formula; space group; method; density ρ [g/cm³]; decomposition energy (negative if stable) [meV/atom]; E_coh per atom [eV/atom]; expt.
BaSn3O4; #190; r2SCAN; 5.93; 33; 4.75; -
MgP4O6Cl10; #2; r2SCAN+rVV10; 2.13; -16; 3.85; density = 2.04 g/cm³ (single crystal, X-ray density, X-ray diffraction)
Al48SnGe11O96; #12; r2SCAN; 4.01; 19; 6.10; -
pyrochlore Yb2Ti2O7; -; r2SCAN; 7.32; -14; 6.47; density = 7.31 g/cm³